| formula | system | method | remark | isotropic ¹¹⁵In hyperfine coupling [MHz] | principal ¹¹⁵In hyperfine value (smallest in size) [MHz] | principal ¹¹⁵In hyperfine value (middle in size) [MHz] | principal ¹¹⁵In hyperfine value (largest in size) [MHz] |
|---|---|---|---|---|---|---|---|
| amorphous InGaZnO4 generated with a cooling rate of 270 K/ps | In atom (neighbours O at 2.07, 2.11, 2.22 and 2.36 Å; nearest metal Zn at 2.91 Å; 1.77 Å from the defect) with the most spin in its sphere at an O vacancy (charge +1; the missing O was bonded to 1 In and 3 Zn; nearest metals In at 1.8 Å, Zn at 2.2 Å, Zn at 2.4 Å, Zn at 2.5 Å and Ga at 3.5 Å) | LAK on r2SCAN geometries | not checked against measurements; a learned potential made the glass; it may ionize in a larger cell; the isotropic part lacks core polarization; this form is never the stable one in HSE06 | 3359 | 3275 | 3281 | 3520 |
| amorphous In-Ga oxide (In:Ga = 1:1) | In atom (neighbours O at 2.05, 2.09, 2.12 and 2.17 Å; nearest metal Ga at 3.00 Å; 2.14 Å from the defect) with the most spin in its sphere at an O vacancy (charge +1; the missing O was bonded to 3 In and 1 Ga; nearest metals Ga at 2.1 Å, In at 2.1 Å, In at 2.3 Å, In at 2.5 Å and Ga at 3.3 Å) | r²SCAN | not checked against measurements; a learned potential made the glass; this method's Ga and In couplings were 30 to 70% too small in two measured radicals; the isotropic part lacks core polarization; this form is never the stable one in HSE06 | 2239 | 2163 | 2170 | 2383 |
| amorphous In-Ga-Zn oxide (In:Ga:Zn = 4:1:1) | In atom (neighbours O at 2.03, 2.07, 2.11 and 2.13 Å; nearest metal Ga at 3.25 Å; 2.49 Å from the defect) at an O vacancy (charge +1; the missing O was bonded to 4 In; nearest metals In at 2.2 Å, In at 2.3 Å, In at 2.5 Å, In at 2.7 Å and Ga at 3.3 Å) | r²SCAN | not checked against measurements; a learned potential made the glass; it may ionize in a larger cell; this method's Ga and In couplings were 30 to 70% too small in two measured radicals; the isotropic part lacks core polarization; this form is never the stable one in HSE06 | 185 | 183 | 183 | 189 |
| amorphous In-Ga-Zn oxide (In:Ga:Zn = 1:1:2) | In atom (neighbours O at 2.12, 2.13, 2.17, 2.27 and 2.34 Å; nearest metal Ga at 3.02 Å; 2.17 Å from the defect) with the most spin in its sphere at an O vacancy (charge +1; the missing O was bonded to 2 In and 2 Zn; nearest metals Zn at 1.8 Å, In at 2.2 Å, In at 2.5 Å, Zn at 2.6 Å and Ga at 3.3 Å) | r²SCAN | not checked against measurements; a learned potential made the glass; this method's Ga and In couplings were 30 to 70% too small in two measured radicals; the isotropic part lacks core polarization; this form is never the stable one in HSE06 | 1260 | 1211 | 1213 | 1357 |
| amorphous indium-gallium oxide (1:2 In:Ga) | In atom (neighbours O at 2.12, 2.13, 2.15, 2.16 and 2.22 Å; nearest metal Ga at 3.15 Å; 4.81 Å from the defect) at an O vacancy (charge +1; the missing O was bonded to 2 Ga; nearest metals Ga at 1.7 Å, Ga at 1.9 Å, Ga at 2.6 Å, In at 3.3 Å and In at 3.6 Å) | r²SCAN | not checked against measurements; a learned potential made the glass; this method's Ga and In couplings were 30 to 70% too small in two measured radicals; the isotropic part lacks core polarization; this form is never the stable one in HSE06 | 128 | 121 | 122 | 141 |
| a-In–Ga–Zn–O with cation ratio In:Ga:Zn = 2:1:1 | In atom (neighbours O at 2.12, 2.16, 2.17 and 2.26 Å; nearest metal In at 3.16 Å; 1.87 Å from the defect) with the most spin in its sphere at an O vacancy (charge +1; the missing O was bonded to 2 In and 1 Ga; nearest metals In at 1.9 Å, Ga at 2.2 Å, In at 2.2 Å, Zn at 3.8 Å and In at 3.9 Å) | r²SCAN | not checked against measurements; a learned potential made the glass; this method's Ga and In couplings were 30 to 70% too small in two measured radicals; the isotropic part lacks core polarization; this form is never the stable one in HSE06 | 3546 | 3445 | 3449 | 3742 |
| amorphous indium-zinc oxide (1:2 In:Zn) | In atom (neighbours O at 2.06, 2.07, 2.08 and 2.09 Å; H at 1.96 Å; nearest metal Zn at 2.85 Å; 1.96 Å from the defect) at interstitial H (charge 0; as H on metal; nearest metals Zn at 1.7 Å, In at 2.0 Å, Zn at 2.3 Å, In at 2.8 Å and In at 2.9 Å) | r²SCAN | a learned potential made the glass; the structure isn't a minimum in HSE06; this method's Ga and In couplings were 30 to 70% too small in two measured radicals; the isotropic part lacks core polarization; this form is never the stable one in HSE06 | -207 | -177 | -215 | -229 |
| amorphous indium-zinc oxide (1:1 In:Zn) | In atom (neighbours O at 2.06, 2.09, 2.09, 2.15 and 2.20 Å; nearest metal Zn at 3.01 Å; 4.21 Å from the defect) at interstitial H (charge 0; as H on metal; nearest metals Zn at 1.7 Å, In at 2.2 Å, Zn at 2.3 Å, In at 2.6 Å and Zn at 2.9 Å) | HSE06 on r2SCAN geometries | a learned potential made the glass; the structure isn't a minimum in HSE06; this method's Ga and In couplings were 30 to 70% too small in two measured radicals; the isotropic part lacks core polarization; this form is never the stable one in HSE06 | -31.7 | -27.1 | -33.3 | -34.7 |